According to PBEsol, ZrSi3C4 (P3m1) has a theoretical density of 3.964 g/cc, a mean nearest-neighbor separation of 1.923 Å, a cell length a of 3.188 Å, a cell length c of 10.64 Å and a mean distance between the zirconium site and the 4 closest atoms of 2.118 Å.
According to PBE, KS (P-62m) has a theoretical density of 1.876 g/cc, a mean nearest-neighbor separation of 2.675 Å, a cell length a of 8.585 Å, a cell length c of 5.921 Å and a mean distance between the potassium site and the 6 closest atoms of 3.254 Å. Experimentally, it has a density of 1.973 g/cm³ and a = 8.49, c = 5.84 Å (Na2O2 type, X-ray diffraction).
According to PBEsol, In (I4/mmm) has a theoretical density of 7.551 g/cc and a mean nearest-neighbor separation of 3.266 Å. Measurements on it find a density of 7.31 g/cm³ (face-centred tetragonal, 293 K).
According to PBE, CdMg2O3 (I-4m2) has a theoretical density of 4.233 g/cc, a mean nearest-neighbor separation of 2.035 Å, a cell length a of 3.371 Å, a cell length c of 14.43 Å and a mean distance between the magnesium site and the 4 closest atoms of 2.003 Å.
At the PBEsol level, SiC (P63/mmc) shows a theoretical density of 3.047 g/cc, a mean nearest-neighbor separation of 1.759 Å, a cell length a of 3.071 Å, a cell length c of 10.70 Å and a mean distance between the carbon site and the 4 closest atoms of 1.829 Å. Measurements on SiC (trigonal) find a density of 3217 kg/m³ (293 K).
According to PBE, CoCu (P-6m2) has a theoretical density of 8.905 g/cc, a mean nearest-neighbor separation of 2.467 Å, a cell length a of 2.516 Å and a cell length c of 16.67 Å.
According to PBEsol, In3Ag5Se4 (Cm) has a theoretical density of 7.281 g/cc, a mean nearest-neighbor separation of 2.624 Å, a cell length a of 9.555 Å, a unit cell dimension b of 6.984 Å, a cell length c of 8.888 Å and a lattice parameter β (conventional cell) of 112.7 °.
According to PBEsol, InAlAsSb (Ima2) (Cm configuration) has a theoretical density of 4.924 g/cc, a mean nearest-neighbor separation of 2.577 Å, a cell length a of 8.630 Å, a unit cell dimension b of 8.650 Å and a cell length c of 12.23 Å.